DFT results

| crystal | space group | system | method | remark | result |
|---|---|---|---|---|---|
| Ir1 Ru5 Ti6 | No. 71 | (001)-oriented surface, 19.4 Å film | r2SCAN | - | electronic density of states near the Fermi level (within about 0.2 eV) 0.479 states/eV per atom |
| Pt2 Ru1 Sc3 | - | (10-10)-oriented film, about 12 Å thick ({211} on the underlying cubic axes) | r2SCAN | - | electronic density of states near the Fermi level (within about 0.2 eV) 0.495 states/eV per atom |
| Pt8Ge | I4/mmm | (100) surface, 8.3 Å film | r²SCAN+SOC | - | electronic density of states near the Fermi level (within about 0.2 eV) 1.197 states/eV per atom |
| Hf1 N2 Ti1 Zr2 | No. 38 | (010)-oriented surface, 3.8 Å film | r2SCAN | - | electronic density of states near the Fermi level (within about 0.2 eV) 0.880 states/eV per atom |
| Ba1 Cu1 Ir1 Ni1 | No. 160 | (11-20)-oriented surface, 6.3 Å film | PBEsol | - | electronic density of states near the Fermi level (within about 0.2 eV) 1.319 states/eV per atom |
| V2MoCr | Fm-3m | (110) surface, 12.6 Å film | r2SCAN | - | electronic density of states near the Fermi level (within about 0.2 eV) 0.990 states/eV per atom |
| Co2 Mo3 Ru1 Si3 | No. 156 | - | HSE06 | - | electronic density of states near the Fermi level (within about 0.2 eV) 0.409 states/eV per atom |
| As1 La2 Se1 | No. 123 | (110)-oriented surface, 9.1 Å film | PBEsol | doubtful | electronic density of states near the Fermi level (within about 0.2 eV) 0.344 states/eV per atom |
| Ge2 Pd6 S1 | No. 189 | - | HSE06 | - | electronic density of states near the Fermi level (within about 0.2 eV) 0.281 states/eV per atom |
| Au4 Ce1 Zn2 | No. 139 | - | r2SCAN | - | electronic density of states near the Fermi level (within about 0.2 eV) 0.539 states/eV per atom; spin polarisation in the vicinity of the Fermi level 25.29 %; maximum spin magnetic moment on a single atom 0.891 μB |
| Mo2 Ta5 | No. 12 | (001)-oriented surface, 21.5 Å film | PBEsol | - | electronic density of states near the Fermi level (within about 0.2 eV) 0.863 states/eV per atom |
| Ti4C2SSe | P-6m2 | (11-20) surface, 4.8 Å film | LDA | doubtful | electronic density of states near the Fermi level (within about 0.2 eV) 0.471 states/eV per atom |
| Al4 Hf1 Ti2 | No. 139 | - | HISS | - | electronic density of states near the Fermi level (within about 0.2 eV) 0.460 states/eV per atom |
| Au1 Pd5 | No. 12 | - | optB88-vdW | - | electronic density of states near the Fermi level (within about 0.2 eV) 1.816 states/eV per atom |
| Al1 Co5 Ga4 | No. 123 | - | HSE06 | - | electronic density of states near the Fermi level (within about 0.2 eV) 0.251 states/eV per atom |
| Fe4 Si2 Zr1 | No. 136 | (100)-oriented surface, 6.8 Å film | PBEsol | - | electronic density of states near the Fermi level (within about 0.2 eV) 0.833 states/eV per atom; spin polarisation in the vicinity of the Fermi level -1.23 %; maximum spin magnetic moment on a single atom 2.182 μB |
| V4 W1 | No. 166 | - | LDA | - | electronic density of states near the Fermi level (within about 0.2 eV) 1.468 states/eV per atom |
| Zr4GeC2As | - | (11-20) film, about 8 Å thick, with Hf for the outermost Zr | PBEsol | - | electronic density of states near the Fermi level (within about 0.2 eV) 0.418 states/eV per atom |
| orthorhombic Pt3Si | - | (100)-oriented surface, 11.0 Å film | HSE06 | - | electronic density of states near the Fermi level (within about 0.2 eV) 0.269 states/eV per atom |
| Ir4 Ru1 | No. 87 | (100)-oriented surface, 12.1 Å film | LDA | - | electronic density of states near the Fermi level (within about 0.2 eV) 1.166 states/eV per atom |
| Hf3 Se8 Ta1 | No. 10 | 2D sheet, 2 layers | MS-B86bl | - | electronic density of states near the Fermi level (within about 0.2 eV) 0.289 states/eV per atom |
| Co1 In1 Ti2 | No. 12 | (110)-oriented surface, 9.0 Å film | PBEsol | - | electronic density of states near the Fermi level (within about 0.2 eV) 0.905 states/eV per atom |
| Ag3 Sn1 | - | (100)-oriented film, about 9 Å thick ({11-20} on the underlying hexagonal axes), with Au for the outermost Ag | PBEsol | doubtful | electronic density of states near the Fermi level (within about 0.2 eV) 0.471 states/eV per atom |
| Al2 Cu3 Pt2 | No. 160 | (11-20)-oriented surface, 6.9 Å film | HSE06 | - | electronic density of states near the Fermi level (within about 0.2 eV) 0.355 states/eV per atom |
| WRuO4 | Cmmm | (100) surface, 13.5 Å film | r2SCAN | - | electronic density of states near the Fermi level (within about 0.2 eV) 0.568 states/eV per atom |
| Ru4Pt | P63/mmc | - | OFR2 | - | electronic density of states near the Fermi level (within about 0.2 eV) 0.965 states/eV per atom |
| Cu1 Sb2 Tb1 | No. 129 | (100)-oriented surface, 8.6 Å film | PBEsol | - | electronic density of states near the Fermi level (within about 0.2 eV) 2.095 states/eV per atom; spin polarisation in the vicinity of the Fermi level -76.80 %; maximum spin magnetic moment on a single atom 5.824 μB |
| Sn1 Ti2 V1 | No. 123 | (110)-oriented surface, 9.3 Å film | PBEsol | - | electronic density of states near the Fermi level (within about 0.2 eV) 1.381 states/eV per atom |
| Co2 Ge2 Y1 | No. 129 | (100)-oriented surface, 8.0 Å film | LDA | - | electronic density of states near the Fermi level (within about 0.2 eV) 0.745 states/eV per atom |
| Cu1 Rh4 Sc3 | No. 166 | (10-10)-oriented surface, 6.4 Å film | r²SCAN+SOC | - | electronic density of states near the Fermi level (within about 0.2 eV) 0.525 states/eV per atom |
| Na1 Po1 Se2 | No. 141 | (101)-oriented surface, 16.0 Å film | r²SCAN+D3(BJ)+SOC | doubtful | electronic density of states near the Fermi level (within about 0.2 eV) 0.227 states/eV per atom |
| Ta2MoS5Se | Cm | sheet, 1 layer | HSE06+D3(BJ) | - | electronic density of states near the Fermi level (within about 0.2 eV) 0.476 states/eV per atom |